Si(100)-(2×1) with Cl-Si-Si-Cl surface dimers (one Cl per dimer atom), reaction Cl* + PH3 → PH2* + HCl, A = 1.18 nm² per cell; r2SCAN+rVV10 (remark: not checked against measurements; the gaseous product is hardly bound there); reaction energy from the separated reactants to the adsorbed products: 0.69 eV
initially clean amorphous InGaZnO4 with 6.0 O atoms per nm² replaced by S, surface area of 1.16 nm² per cell; HSE06//r2SCAN+rVV10 (remark: a rebuilt layer, which a real surface needn't reach; one patch of a glass that a learned potential made); shift of the vacuum level from the unmodified surface, relative to the potential deep in the slab: -0.07 eV
WCl5 on hydroxyl-covered wurtzite ZnO (10-10) with μ1-OH, bridging OH and H2O densities of 3.0, 3.0 and 3.0 nm⁻², respectively, coverage 0.75 × 10¹⁴ cm⁻², molecular state; RPBE-D3//r2SCAN+rVV10 (remark: not checked against measurements; a bond of the surface opens); Ead (negative values indicate attraction to the surface): -2.65 eV
titanium monosilicide (TiSi) [Pnma], antisite mixing between the sublattices, LRO parameter 0.90, ordered = 1, random = 0; PBEsol (remark: run without spin, though such a defect may be magnetic); g(EF), electronic density of states per atom at the Fermi level: 0.49 states/(eV atom); excess energy per atom over the defect-free crystal: 0.143 eV/atom
(101) face of low cristobalite (SiO2) bearing 4.9 Cl atoms per nm², etch step (*O)3SiCl + HF(g) + HF(g) → (*O)3SiF + HCl(g) + HF(g) (HF replacing Cl, with a second HF as the proton's relay), simulation cell of 1.63 nm²; r2SCAN+rVV10; vacuum-referenced highest occupied eigenvalue of the slab prior to the step: -8.57 eV; slab LUMO energy vs. vacuum before the reaction step: -1.77 eV; outward dipole moment of the cell at the TS relative to the unreacted surface: 0.20 e Å
amorphous oxide with a metal composition of In:Ga:Zn = 2:1:2, O atom (bonded to 3 In; 3.08 Å from the defect) at interstitial H (charge +1; as a hydroxyl; nearest metals In at 2.5 Å, In at 2.7 Å, In at 2.8 Å, Zn at 2.8 Å and In at 2.9 Å); LAK on r2SCAN geometries (remark: such values missed their lab check; a learned potential made the glass; includes a lasting rearrangement of the glass; the sign means little, as η is near 1); C_Q(¹⁷O): 3.65 MHz
a single Ru adatom on Ir(111) under 3% of biaxial compression; transition-state theory on RPBE with r2SCAN+rVV10's prefactor (remark: not checked against measurements); hop frequency per pathway in the easiest direction at 25 °C: 1.4e+09 s⁻¹; hop frequency per pathway in the easiest direction at 100 °C: 6.1e+09 s⁻¹; hop frequency per pathway in the easiest direction at 250 °C: 3.2e+10 s⁻¹; hop frequency per pathway in the easiest direction at 400 °C: 8e+10 s⁻¹
adlayer of Cp on Si-terminated HfSi(210) (axes b < c < a), in-plane cell area 2.14 nm²; rev-vdW-DF2 (remark: not checked against measurements; at best metastable in rev-vdW-DF2; a forced packing, past saturation; lies above a mixture of thinner and denser layers in rev-vdW-DF2); mean formation energy per adsorbate at 4.2 per nm², against CH4(g) and H2(g): 5.21 eV
hydroxylated monoclinic HfO2(-111) surface (2.3 terminal OH/nm², 2.3 bridging OH/nm²), Cl atom (in Cl3Zr; bonded to Zr, and to Hf of the surface; Cl-Zr 2.61 Å, Cl-surface Hf 2.71 Å) of the adsorbed product of the step O-H* + ZrCl4 → O-ZrCl3* + HCl, adsorbed at a surface density of 0.76 × 10¹⁴ per cm²; r2SCAN ΔSCF on r2SCAN+rVV10 geometries (remark: not checked against measurements; the product may have lower forms); Cl 2p3/2 binding energy minus that of Cl bonded to Zr in gaseous ZrCl4: -2.50 eV; Cl 2p3/2 BE shift, initial-state part (reference: Cl bonded to Zr in gas-phase ZrCl4): -1.36 eV; final-state term of ΔBE(Cl 2p3/2) vs. gas-phase ZrCl4 (reference Cl bonded to Zr): -1.14 eV
β-silicon nitride, substitutional carbon on the silicon site (C_Si), lowest formation energy configuration for each q; HSE06 (remark: the supercell may bias an open shell's anisotropy; not checked against measurements); CTL (+1/0) referenced to the valence band edge, cell volume changed hydrostatically by -1.5%: 0.257 eV; CTL (+1/0) referenced to the valence band edge, cell volume changed hydrostatically by +1.5%: 0.575 eV; Fermi level above EV at which the stable charge state changes between +1 and 0, with +2% biaxial strain in the (001) plane: 1.136 eV; (+1/0) charge transition level above the VBM at -1% strain under uniaxial stress along [100], most favorable defect orientation: 0.389 eV; (+1/0) charge transition level above the VBM at +1% strain under uniaxial stress along [100], most favorable defect orientation: 0.557 eV
amorphous Ga-Zn-O with Ga:Zn = 5:1, Ga atom (bonded to 4 O; 2.46 Å from the defect) at interstitial H (charge +1; as a hydroxyl; nearest metals Ga at 2.5 Å, Ga at 2.5 Å, Zn at 2.6 Å, Zn at 2.9 Å and Ga at 3.1 Å); LAK on r2SCAN geometries (remark: such values missed their lab check; a learned potential made the glass); gallium-71 quadrupolar coupling C_Q: -25.4 MHz
gaseous MoF2Cl3⁻, triplet, anion of: trichlorodifluoromolybdenum; ωB97M-V//ωB97X-D3(BJ) (remark: the singlet is spin-contaminated, so the true gap is probably about twice this); relative electronic energy of the singlet (triplet = 0): 0.32 eV
hydroxylated (001) face of monoclinic-phase ZrO2 bearing 7.5 bridging OH groups per square nanometer, Mo atom (in ClMoO2; bonded to 2 O and Cl, and to 3 O of the surface) of the adsorbed product of the step O-H* + MoO2Cl2 → O-MoO2Cl* + HCl, adsorbed at a surface density of 0.93 × 10¹⁴ per cm²; r2SCAN on r2SCAN+rVV10 geometries (remark: the product may have lower forms); Bader charge on Mo in the ground state: 2.68 e
slab model of the orthorhombic Pca21 Hf0.5Zr0.5O2 (100) surface (free-standing, 6 cation layers), polar axis c, Hf and Zr in alternate planes, 1×2 cell, bare, doped with 2 N for O and 1 O vacancy per 51 Å² cell, dopants in the second cation layer at the face with the lower vacuum level before doping; PBEsol on r2SCAN+rVV10 geometries (remark: the same calculation in r2SCAN+rVV10 missed its lab check; the doped film is only metastable with the dopants in the middle); dopant E_seg vs. mid-film position (favorable if negative): -0.203 eV per N
Pd4La3Si4 [Immm], r²SCAN geometry, a < b < c setting; LAK + Boltzmann transport with a constant relaxation time (remark: the same calculation in r2SCAN missed its lab check on Hall coefficients for a constant mean free path; so anisotropic that a polycrystal's value can lie far from the mean); ordinary Hall coefficient for B ∥ a and ωcτ ≪ 1 at 295 K (RH < 0 for electrons): 3.40 ×10⁻¹⁰ m³/C; 295 K ordinary Hall coeff. (low field, B along b, − for electrons, + for holes): 2.27 ×10⁻¹⁰ m³/C; ordinary weak-field Hall coefficient at 295 K with the field along the c axis (negative for electron-like carriers): -2.07 ×10⁻¹⁰ m³/C; directionally averaged low-field Hall coefficient R0 at T = 295 K: 1.20 ×10⁻¹⁰ m³/C
amorphous Al2O3 with 7.2 OH per nm², reaction PhCOOH → C7H5O2* + H* (by O-H scission; PhCOOH = benzoic acid), 1.11 nm² cell, gas at 10 Pa; transition-state theory on r2SCAN+rVV10 (remark: this method missed its lab check on sticking probabilities; includes a surface proton's move; one patch of a glass that a learned potential made; other bonds change too; the slab has a lower form); log10(A / s⁻¹) for the reaction from the adsorbed state at 250 °C: 13.6; common logarithm of the forward reaction rate coefficient (per second, from the adsorbed state) at 250 °C: 11.0